Simulation summary

* Mg₂SeTe in I4̄2d, biaxially strained by +1.2% in the (001) plane: HSE06 hybrid DFT calculated Eg^dir 3.131 eV
* AgInSnTe3Se in P1: rMS-RPBEl (remark: doubtful: it includes the strain energy of another functional's geometry) E_form -0.24 eV atom⁻¹
* Ag₂Zn in I4/mmm, biaxially strained by +2.4% in the (100) plane: DFT (PBEsol) DOS within ~0.2 eV of EF 0.281 states/eV per atom, mean Fermi speed 11.60 10⁵ m/s
* CdAs2 in I4122, -2.25% uniaxial strain along [110]: DFT (PBEsol) (remark: without LO-TO splitting) highest Γ-point phonon frequency 253 1/cm
* Ag₆P₂O₆SeS in R3: r2SCAN meta-GGA lowest optical phonon frequency at Γ (imaginary shown as negative) 38.40 1/cm, one-third of the trace of the high-frequency dielectric tensor 5.897, orientationally averaged refractive index in the long-wavelength limit 2.428
* VHfS₄ in P6̄m2: HSE06+D3(BJ) lowest optical phonon frequency at Γ (imaginary shown as negative) 32.48 1/cm
* Al2PAs in R-3m, +0.8% biaxial strain in the (0001) plane: PET-OMat-S (machine-learned potential) average volume per atom 17.6 Å³ per atom
* D022 VNi₃ in I4/mmm, biaxially strained by +0.75% in the (001) plane: HSE06 hybrid DFT lowest optical phonon frequency at Γ (imaginary shown as negative) 194.9 1/cm
* MgSe in P4₂/mnm, under 3 GPa pressure: r²SCAN0 calculated electronic band gap 4.87 eV; vs observed: MgSe (zinc blende, F-43m) at ambient pressure: band gap = 4.05 eV (300 K)
* Mg₄Pt₃AuGa₂ in C2: OFR2 E_form -0.69 eV atom⁻¹
* Sc₂S₃ in R3̄: r2SCAN meta-GGA (remark: without LO-TO splitting) highest Γ-point phonon frequency 353 1/cm
* fergusonite LaNbO₄, under uniaxial strain of -0.8% in the [001] direction: r2SCAN meta-GGA d_max from Nb to its first coordination shell 1.912 Å, strain averaged over the two transverse directions 0.199 %
* TaGaSeCl₄ in C2: rev-vdW-DF2 average volume per atom 26.3 Å³ per atom
* ScRhZn₂ in I4/mmm, fixed ScRhCu₂ cell: DFT (PBEsol) basal-plane resistivity due to electron-phonon scattering at room temperature 13.15 μΩ·cm, e-ph resistivity at room temperature (I ∥ c) 15.53 μΩ·cm, e-ph coupling constant 0.310, conduction-electron mean free path at room temperature 10.11 nm
* La₂PtPdP₂ in P6̄m2: DFT (PBEsol) DOS within ~0.2 eV of EF 0.363 states/eV per atom, Hill shear modulus 48.91 GPa, modulus of elasticity (Hill average) 129.2 GPa, C11 216.2 GPa, C12 108.5 GPa, C13 80.24 GPa
* Cs₂TaBiO₆ in Fm3̄m: DFT (PBEsol) E_form -1.77 eV atom⁻¹
* Lu₂TiO₅ in C2/c: r²SCAN+rVV10 average volume per atom 12.4 Å³ per atom
* LaScP in I4/mmm: vdW-DF-cx E_form -1.12 eV atom⁻¹
* Hf2TaSe4Te2 in P3m1: r²SCAN+D3(BJ) cell length a 3.732 Å, unit-cell parameter c 19.28 Å, mass density 7.918 g cm⁻³, mean distance to the closest neighbouring atom 2.687 Å, shortest center-to-vertex distance in the Hf coordination polyhedron 2.637 Å, d_max from Hf to its first coordination shell 2.862 Å
* Ti4AsSiN2 in P-6m2, on the lattice of Ti4AuSiN2: HSE06 hybrid DFT calculated electronic band gap 0.00 eV
* Zr₃Zn₂In in P4/mmm: r²SCAN+SOC DOS within ~0.2 eV of EF 0.814 states/eV per atom
* ScAlPAs in Cc: PET-OMat-S (machine-learned potential) average volume per atom 24.8 Å³ per atom
* La₄NiPt₃Zn₂ in Cm: AM05 (remark: doubtful: it includes the strain energy of another functional's geometry) E_form -0.75 eV atom⁻¹
* CdIn₂SiO₆ in R3, biaxially strained by +1.5% in the (0001) plane: PET-OMAD-S (machine-learned potential) average volume per atom 11.7 Å³ per atom